Calculated properties

## Bi3Te4 [R-3m], sheet, 2L
v2-sregTM results
remark: doubtful
average DOS within approximately ±0.2 eV of the Fermi level: 0.425 states/eV per atom

## Fe5Sn [C2/m], (100) surface, 14.3 Å film
HSE results
average DOS within approximately ±0.2 eV of the Fermi level: 0.300 states/eV per atom
spin polarisation near the Fermi level: -33.05 %
maximum local spin moment: 3.117 μ_B

## Hf2TiGa2 [P4/mbm]
r2SCAN+D3(BJ)-ATM results
average DOS within approximately ±0.2 eV of the Fermi level: 0.466 states/eV per atom
spin polarisation near the Fermi level: 12.46 %
maximum local spin moment: 1.184 μ_B

## TiRhP [P-62m], (10-10) surface, 10.8 Å thick
GGA-PBEsol results
average DOS within approximately ±0.2 eV of the Fermi level: 0.988 states/eV per atom